Simulation summary

- gas-phase MoO(NH2) fragmenting into Mo(NH2) and atomic oxygen: ωB97M-V//ωB97X-D3(BJ) (remark: not checked against measurements; a structure keeps a stray imaginary mode) bond dissociation energy (BDE) at 0 K 6.42 eV
- gas-phase dissociation RhCp → Rh + Cp: CCSD(T)//ωB97X-D3(BJ) (remark: not checked against measurements; a ground state's spin is unsure; an atom's spin-orbit lowering may be too small) bond dissociation energy (BDE) at 0 K 3.31 eV
- gas-phase InCl(OH) fragmenting into In(OH) and atomic chlorine: PBE0-D3(BJ)//ωB97X-D3(BJ) (remark: not checked against measurements) bond dissociation energy (BDE) at 0 K 2.08 eV
- the gas-phase dissociation GeH2(NHMe2) → GeH2 + HNMe2: PBE0-D3(BJ)//ωB97X-D3(BJ) (remark: not checked against measurements) bond dissociation energy (BDE) at 0 K 1.25 eV